Computed values

[transition-state theory on r2SCAN+rVV10] methylated amorphous SiO2 with 2.8 Si-CH3/nm² and 1.4 OH/nm² (model of SiOCH), H2 adsorbed on a full inhibitor layer of hexafluoroacetylacetone (enol) (bound by Hhfac + OH* → C5HO2F6* + H2O; 0.7 per nm²), 1.45 nm² cell (remark: this method missed its lab check on layers' densities and losses; one patch of a glass that a learned potential made; the slab may have a lower form): log10 of the desorption prefactor of the molecularly adsorbed species in s⁻¹ at 250 °C = 12.2, common logarithm of k_des in s⁻¹ for the molecularly adsorbed species leaving intact at 150 °C = 12.7, common logarithm of k_des in s⁻¹ for the molecularly adsorbed species leaving intact at 250 °C = 12.7, common logarithm of k_des in s⁻¹ for the molecularly adsorbed species leaving intact at 350 °C = 12.6, common logarithm of k_des in s⁻¹ for the molecularly adsorbed species leaving intact at 450 °C = 12.5
[transition-state theory on r2SCAN+rVV10] pristine Mo(110), MoCl5 adsorbed on a full inhibitor layer of thiophene (bound by thiophene → C4H4S*; 2.6 per nm²), 1.54 nm² cell (remark: not checked against measurements; with estimated vibrations): log10 of the desorption prefactor of the molecularly adsorbed species in s⁻¹ at 400 °C = 18.1